Calculated properties

Formula  Case  Method  Remark  Al 2p3/2 BE (vs. E_vac of the adsorbate-free surface, one-point calibration to experiment) [eV]
clean α-Al2O3(0001)  surface Al atom (bonded to 3 O, and to F of the adsorbate; 0.2 Å above the adsorbate-free surface's top heavy atom) beside intact adsorbed CH3F, coverage 0.73 per nm²  HSE06 ΔSCF on r²SCAN+rVV10 geometries  its lab check passed, but had no case like this; its calibration, in a metal, may not carry over  78.85